Computed values

compound  case  theory  remark  net s spin on the atom (in its PAW sphere) [electrons]  net p spin on the atom (in its PAW sphere) [electrons]  net d spin on the atom (in its PAW sphere) [electrons]
a-InGaZnO4 at a low density of 4.75 g/cm³  In atom (neighbours O at 2.07, 2.15 and 2.23 Å; nearest metal Zn at 3.19 Å; 2.91 Å from the defect) with the most spin in its sphere at an O vacancy holding one H (charge 0; as H on metal; the missing O was bonded to 2 In, 1 Ga and 1 Zn; nearest metals Zn at 2.0 Å, Ga at 2.2 Å, In at 2.6 Å, In at 2.9 Å and Ga at 3.2 Å)  r2SCAN meta-GGA  a learned potential made the glass; this form is never the stable one in HSE06  0.218  0.089  -0.001